DFT results

r²SCAN run on RuAl (CsCl structure) Σ3 (112)[1-10] STGB containing Ti substituted for Ru, solute concentration per unit boundary area: 4.59 nm⁻² (remark: the solute changed the boundary's structure) finished: nearest-neighbor Ti-Ru distance (shortest) = 2.43 Å, nearest-neighbor Ti-Al distance (shortest) = 2.59 Å, q_Bader(Ti solute) = 1.27 e, expansion normal to the boundary relative to the clean boundary = 0.07 Å
r²SCAN run on Ti-decorated (11-24)[1-100] symmetric tilt grain boundary in hcp Ru, Ru-site substitution, solute areal density 1.55 nm⁻² finished: nearest-neighbor Ti-Ru distance (shortest) = 2.73 Å, q_Bader(Ti solute) = 1.45 e, expansion normal to the boundary relative to the clean boundary = 0.03 Å